Calculated properties

## α-cristobalite SiO₂(101) slab bearing 4.9 single silanols (≡Si-OH) per square nanometer of surface, band of the Si-O stretch of OH bonded to Si (mixed with the motion of the slab's own bonds; bend of OH bonded to Si; the higher in wavenumber of 2 such; 5 modes per cell) at the reacting site before the step Sn-O-H* + HfCl4 → Sn-O-HfCl3* + HCl (earlier: SnCl4 binds at O-H and loses Cl as HCl, then H2O replaces the grafted group's Cl with OH, releasing HCl (three times)), 1.6 nm² supercell
rev-vdW-DF2 results
d_avg of the bonds involved in the stretching mode: 1.632 angstrom